Calculated properties

| formula | space group | method | remark | magnetization M [μ_B/atom] | measured |
|---|---|---|---|---|---|
| rhenium germanide Re$_{3}$Ge$_{7}$ | Cmcm | r²SCAN | - | 0.00 | - |
| titanium zinc nitride Ti$_{4}$ZnN$_{2}$ | R-3m | r²SCAN | the magnetic order is undecided | 0.08 | - |
| Tm2NbCo2 | Immm | r²SCAN | 4f moments left out | 0.00 | - |
| YGa$_{3}$ intermetallic | P6$_{3}$/mmc | r²SCAN | - | 0.00 | - |
| Zr$_{2}$Zn$_{2}$Al intermetallic | I4/mmm | r²SCAN | - | 0.00 | - |
| monoclinic cobalt monogermanide | C2/m | r²SCAN | - | 0.00 | - |
| Zr$_{2}$Ga$_{3}$ intermetallic | Fdd2 | r²SCAN | - | 0.00 | - |
| Bi2SeS2 | Pnma | r2SCAN+D4 | - | 0.00 | - |
| MgMn2O4 | I41/amd | r2SCAN+rVV10 | - | 0.00 | MgMn2O4 (phase not stated): saturation moment per atom = 0.029 μB (4.2 K, approximate) |
| GeSi$_{7}$ | P-43m | r²SCAN | - | 0.00 | - |
| TaRu | P4/mmm | r²SCAN | - | 0.00 | - |
| face-centered tetragonal indium | - | r²SCAN | - | 0.00 | - |